We ran rev-vdW-DF2 on CH2C(O)CHC(CH2)O adsorbed on Ru(10-15) and found that its net charge of the adsorbed species by Bader analysis is -1.17 e, its work function shift on adsorption at 1 adsorbate per 1.35 nm² is -0.12 eV and its highest harmonic wavenumber of the adsorbate is 3084 1/cm.

When Cp adsorbed on Si-terminated TiSi(210) (axes b < c < a) is calculated with rev-vdW-DF2, the net charge of the adsorbed species by Bader analysis is -0.45 e, the work function shift on adsorption at 1 adsorbate per 0.97 nm² is -0.37 eV and the highest harmonic wavenumber of the adsorbate is 3152 1/cm.

When α-cristobalite SiO$_{2}$(101) with 4.9 F per nm² and adsorbed NH$_{3}$ (non-dissociative adsorption, θ = 0.61 nm⁻²) is calculated with r²SCAN+rVV10, the net charge of the adsorbed species by Bader partitioning is 0.02 e and the E$_{vac}$(after adsorption) − E$_{vac}$(before adsorption) is -0.31 eV.

We ran rev-vdW-DF2 on SiH4 adsorbed on Ni-terminated δ-Ni2Si(100) (axes b < a < c) precovered with 1.9 (EtCp) per nm² (1.57 nm² surface supercell) (remark: it may split as it lands) and found that its net charge of the adsorbed species by Bader analysis is -0.05 e, its adsorption-induced work function change is 0.27 eV and its highest harmonic wavenumber of the adsorbate is 2107 1/cm.

We ran rev-vdW-DF2 on the CH$_{2}$CH$_{2}$CHCHCH ring adsorbed on Mo(110) and found that its net charge of the adsorbed species by Bader analysis is -0.88 e, its work function shift on adsorption at 1 adsorbate per 1.12 nm² is -0.59 eV and its highest harmonic wavenumber of the adsorbate is 2936 1/cm.

We ran r²SCAN+rVV10 on AlMe3 adsorbed on bare bixbyite Y2O3(111) (non-dissociative adsorption, θ = 0.52 nm⁻²) and found that its net charge of the adsorbed species by Bader partitioning is 0.01 e and its E$_{vac}$(after adsorption) − E$_{vac}$(before adsorption) is 0.26 eV.

We ran rev-vdW-DF2 on adsorbed Al(CH$_{3}$)I on Al/Sc-terminated Al$_{3}$Sc(111) and found that its net charge of the adsorbed species by Bader analysis is -0.36 e, its work function shift on adsorption at 1 adsorbate per 1.16 nm² is 0.04 eV and its highest harmonic wavenumber of the adsorbate is 3020 1/cm.

We ran rev-vdW-DF2 on RuH$_{2}$(PF$_{3}$)$_{2}$* on Al-terminated RuAl(100) precovered with 7.4 Al*/nm² (1.07 nm² surface supercell) and found that its net charge of the adsorbed species by Bader analysis is -2.17 e, its adsorption-induced work function change is 0.57 eV and its highest harmonic wavenumber of the adsorbate is 1708 1/cm.

We ran rev-vdW-DF2 on adsorbed IrO(CH$_{2}$CHCH$_{2}$) on Ir(111) and found that its net charge of the adsorbed species by Bader analysis is -0.09 e, its work function shift on adsorption at 1 adsorbate per 1.03 nm² is -0.37 eV and its highest harmonic wavenumber of the adsorbate is 3014 1/cm.

We ran rev-vdW-DF2 on adsorbed HCOOH on Rh(111) (cyclopentadienyl precoverage 1.9 nm⁻²) (1.57 nm² surface supercell) (remark: an adsorbed state may be short-lived) and found that its net charge of the adsorbed species by Bader analysis is -0.09 e, its adsorption-induced work function change is -0.21 eV and its highest harmonic wavenumber of the adsorbate is 2959 1/cm.

When H* on clean Cu(110) (adsorbate loading of 0.93 per nm²) is calculated with r²SCAN+rVV10, the net charge of the adsorbed species by Bader partitioning is -0.30 e, the work function change upon adsorption is 0.07 eV and the magnitude of the net Hirshfeld spin moment on the adsorbate is 0.00 μ_B.

We ran r²SCAN+rVV10 on NH$_{3}$ on amorphous Al$_{2}$O$_{3}$ (7.2 F per nm²) (non-dissociative adsorption, θ = 0.90 nm⁻²) (remark: one small patch, and a learned potential made the glass; the surface is metastable, as it has a lower form; a bond of the surface opens) and found that its net charge of the adsorbed species by Bader partitioning is 0.05 e and its E$_{vac}$(after adsorption) − E$_{vac}$(before adsorption) is -0.76 eV.

We ran r²SCAN+rVV10 on SF$_{4}$ adsorbate on a hydroxylated monoclinic HfO$_{2}$($\bar{1}$11) surface with terminal and bridging OH coverages of 2.3 and 2.3 per nm², respectively (non-dissociative adsorption, θ = 0.76 nm⁻²) (remark: partly dissociated, with a bond stretched by over 18%; at best metastable, as a reacted form is lower in r2SCAN+rVV10) and found that its net charge of the adsorbed species by Bader partitioning is -0.17 e and its E$_{vac}$(after adsorption) − E$_{vac}$(before adsorption) is -0.01 eV.

We ran r²SCAN+rVV10 on atomic Cl adsorbed on bare Pt(111) (coverage 0.94 per nm²) (remark: the program warned about an electronic state) and found that its net charge of the adsorbed species by Bader partitioning is -0.31 e, its work function change upon adsorption is -0.15 eV and its magnitude of the net Hirshfeld spin moment on the adsorbate is 0.00 μ_B.

We ran r²SCAN+rVV10 on CoCp(CO)2 adsorbed on hydroxylated hexagonal La2O3(0001), with 10.0 OH per nm² (non-dissociative adsorption, θ = 0.83 nm⁻²) (remark: one of several forms of this termination; the surface is metastable, as it has a lower form; a bond of the surface opens) and found that its net charge of the adsorbed species by Bader partitioning is -0.29 e and its E$_{vac}$(after adsorption) − E$_{vac}$(before adsorption) is 0.72 eV.

We ran r²SCAN+rVV10 on SiH$_{2}$Cl$_{2}$ on Si(100)-(2×1) bearing a NH$_{2}$–H pair on every dimer in the same-side (non-alternating) arrangement along the row (non-dissociative adsorption, θ = 0.85 nm⁻²) (remark: at best metastable, as a reacted form is lower in r2SCAN+rVV10) and found that its net charge of the adsorbed species by Bader partitioning is -0.07 e and its E$_{vac}$(after adsorption) − E$_{vac}$(before adsorption) is 0.64 eV.

We ran rev-vdW-DF2 on surface-bound SiF$_{3}$ on (10$\bar{1}$1)-oriented hexagonal MoSi$_{2}$ with silicon termination and found that its net charge of the adsorbed species by Bader analysis is -0.37 e, its work function shift on adsorption at 1 adsorbate per 1.07 nm² is 0.61 eV and its highest harmonic wavenumber of the adsorbate is 845 1/cm.

We ran r²SCAN+rVV10 on HfCp(NMe2)3 adsorbed on bare Cu2O(111) (non-dissociative adsorption, θ = 0.81 nm⁻²) (remark: partly dissociated, with a bond stretched by over 18%; distant slab atoms move, so it may depend on the cell's size; the surface is metastable, as it has a lower form) and found that its net charge of the adsorbed species by Bader partitioning is 0.21 e and its E$_{vac}$(after adsorption) − E$_{vac}$(before adsorption) is -1.20 eV.

We ran rev-vdW-DF2 on Co(CO)(NO) adspecies on the Si termination of CoSi$_{2}$(111) and found that its net charge of the adsorbed species by Bader analysis is -1.71 e, its work function shift on adsorption at 1 adsorbate per 1.12 nm² is 0.22 eV and its highest harmonic wavenumber of the adsorbate is 2008 1/cm.

When a single O atom on clean rutile-phase TiO$_{2}$(110) (adsorbate loading of 0.87 per nm²) is calculated with r²SCAN+rVV10, the net charge of the adsorbed species by Bader partitioning is -0.55 e, the E$_{vac}$(after adsorption) − E$_{vac}$(before adsorption) is 0.01 eV and the magnitude of the net Hirshfeld spin moment on the adsorbate is 0.00 μ_B.

We ran r²SCAN+rVV10 on SiH$_{3}$(NiPr$_{2}$) on hydroxylated rutile SnO$_{2}$(110) (4.7 terminal OH, 4.7 bridging OH per nm²) (non-dissociative adsorption, θ = 0.78 nm⁻²) (remark: at best metastable, as a reacted form is lower in r2SCAN+rVV10) and found that its net charge of the adsorbed species by Bader partitioning is 0.05 e and its E$_{vac}$(after adsorption) − E$_{vac}$(before adsorption) is -0.29 eV.

We ran rev-vdW-DF2 on Al(CH2CHCH2)(C2H5) adsorbed on Al/Ir-terminated IrAl(110) and found that its net charge of the adsorbed species by Bader analysis is 0.46 e, its work function shift on adsorption at 1 adsorbate per 1.02 nm² is -0.63 eV and its highest harmonic wavenumber of the adsorbate is 3066 1/cm.

When adsorbed Al(C$_{2}$H$_{5}$)$_{3}$F on Al/Rh-terminated RhAl(110) is calculated with rev-vdW-DF2 (remark: a bond is so stretched that an adsorbate may be little more than its pieces), the net charge of the adsorbed species by Bader analysis is -0.28 e, the work function shift on adsorption at 1 adsorbate per 1.01 nm² is -0.77 eV and the highest harmonic wavenumber of the adsorbate is 3006 1/cm.

We ran rev-vdW-DF2 on Al(CH3)2 adsorbed on Al/Ni-terminated NiAl(110) precovered with 7.5 Cl per nm² (0.94 nm² cell) (remark: the layer rearranges into a higher form than its reference, and a lower one may exist) and found that its net charge of the adsorbed species by Bader analysis is 0.68 e, its adsorption-induced work function change is -0.09 eV and its highest harmonic wavenumber of the adsorbate is 3025 1/cm.

We ran r²SCAN+rVV10 on HfCl$_{4}$ on clean Co(0001) (non-dissociative adsorption, θ = 1.19 nm⁻²) and found that its net charge of the adsorbed species by Bader partitioning is -0.55 e, its work function change upon adsorption is -0.30 eV and its magnitude of the net Hirshfeld spin moment on the adsorbate is 0.28 μ_B.

We ran rev-vdW-DF2 on TiCp2 adsorbed on N/Ti-terminated TiN(100) and found that its net charge of the adsorbed species by Bader analysis is 0.03 e, its work function shift on adsorption at 1 adsorbate per 1.34 nm² is -0.10 eV and its highest harmonic wavenumber of the adsorbate is 3165 1/cm.

We ran rev-vdW-DF2 on adsorbed Ni(NO) on Ni(111) (remark: a ligand is bound by another atom than usual) and found that its net charge of the adsorbed species by Bader analysis is -0.47 e, its work function shift on adsorption at 1 adsorbate per 0.85 nm² is -0.19 eV and its highest harmonic wavenumber of the adsorbate is 1105 1/cm.

When H2 adsorbed on Al-terminated θ-CuAl2(001) precovered with 8.2 CH3 per nm² (1.46 nm² cell) is calculated with rev-vdW-DF2, the net charge of the adsorbed species by Bader analysis is 0.00 e, the adsorption-induced work function change is 0.00 eV and the highest harmonic wavenumber of the adsorbate is 4284 1/cm.

We ran r²SCAN+rVV10 on H2O adsorbed on bare Ge(100), with buckled dimers (p(2×2)) (coverage 0.78 per nm², intact) and found that its net charge of the adsorbed species by Bader partitioning is 0.05 e and its E$_{vac}$(after adsorption) − E$_{vac}$(before adsorption) is -0.46 eV.

We ran r²SCAN+rVV10 on Ta(NtBu)(NEt2)3 adsorbed on bare W(110) (non-dissociative adsorption, θ = 0.67 nm⁻²) and found that its net charge of the adsorbed species by Bader partitioning is -0.77 e and its work function change upon adsorption is -1.89 eV.

When Pt(CH3)(CO)2 adsorbed on Si-terminated PtSi(011) (axes b < a < c) is calculated with rev-vdW-DF2, the net charge of the adsorbed species by Bader analysis is -0.20 e, the work function shift on adsorption at 1 adsorbate per 1.58 nm² is -0.22 eV and the highest harmonic wavenumber of the adsorbate is 3078 1/cm.

When NH$_{3}$ on the hydroxylated ($\bar{1}$11) facet of monoclinic-phase ZrO$_{2}$ bearing 4.5 bridging OH nm⁻² (non-dissociative adsorption, θ = 0.75 nm⁻²) is calculated with r²SCAN+rVV10 (remark: a bond of the surface opens), the net charge of the adsorbed species by Bader partitioning is 0.06 e and the E$_{vac}$(after adsorption) − E$_{vac}$(before adsorption) is -0.21 eV.